Computed values

Within AM05, TiRuPtZn (F-43m) is found to have a density of states within about 0.4 eV of the Fermi level of 0.206 states/eV per atom.
Cu₃Nb₂Ru (No. 194) (on the lattice of Nb2RuAl3) was studied in PET-OMat-S (machine-learned potential), where its shear modulus (Hill average) equals 18.47 GPa, its Young's modulus (Hill average) equals 52.47 GPa, its elastic constant C11 equals 108.3 GPa, its elastic constant C12 equals 101.3 GPa, its elastic constant C13 equals 107.9 GPa and its elastic constant C33 equals 189.6 GPa.
Within LDA, CoIr₇ (No. 139) is found to have a density of states within about 0.4 eV of the Fermi level of 1.101 states/eV per atom and a largest spin moment on one atom of 0.970 μB.
CaO₉Pb₂Zr₃ (No. 65) (at 4.5 GPa) was studied in r2SCAN, where its volume equals 13.9 Å³ per atom.